DFT results

crystal; case; method; remark; log10 of the relative uptake rate on Ru(0001) versus SiO₂ at 150 °C; log10 of the relative uptake rate on Ru(0001) versus SiO₂ at 250 °C; log10 of the relative uptake rate on Ru(0001) versus SiO₂ at 350 °C
bare Ru(0001) vs. a-SiO₂ (4.1 OH/nm²); "initial uptake of tricarbonyl(2,3-dimethylbutadiene)ruthenium after the inhibitor bis(dimethylamino)dimethylsilane (100 Pa; a layer with a one-molecule gap in each cell wherever it stays), under 10 Pa of precursor"; transition-state theory on r²SCAN+rVV10 (no better than guessing on published processes); "this method missed its lab check on sticking probabilities; first steps on ideal surfaces, not a film's selectivity; one patch of a glass that a learned potential made; the slab has a lower form; this approach missed its lab check on selectivity; uptake on Ru(0001) may be too high; uptake on SiO2 may be too high"; 23.7; 20.6; 18.5